With r2SCAN+rVV10, we obtain for C₁₆H₁₇N₃O₃ in No. 2 a mean atomic volume of 9.3 Å³/atom.
Calculations on CaAg2Zn10 in Fmmm with r2SCAN yield a closest Zn–Zn contact distance of 2.55 Å, a nearest-neighbour Ag–Zn distance of 2.64 Å and a nearest-neighbour Ca–Zn distance of 3.16 Å.
With r2SCAN, we obtain for YScAs2 in R-3m an imaginary part of the interband dielectric function at 3 eV of 11 and an imaginary part of the interband dielectric function at 5 eV of 8.2.
With r2SCAN, we obtain for Mn₂CaGe₂ in No. 139 a shear modulus μ of 48.0 GPa, a Young's modulus (Y) of 116 GPa, a Poisson coefficient of 0.21, a calculated density of 5.19 g cm⁻³, a hydrostatic bulk modulus of 66.5 GPa and a universal anisotropy index (5G_V/GR + KV/KR − 6) of 0.20.